{"formula": "β-Si3N4(0001) precovered with 6.0 F/nm² and 6.0 NH/nm², with 1.3 N/nm² each then replaced by 3 F", "case": "cell area 1.50 nm²", "xc": "r²SCAN+rVV10", "remark": "a rebuilt layer, which a real surface needn't reach", "mean length of the intact back bonds to N before the modification (lifted surface Si bonded to 2 F of the added atoms) [Å]": 1.715, "mean length of the intact back bonds to N after the modification (lifted surface Si bonded to 2 F of the added atoms) [Å]": 1.704}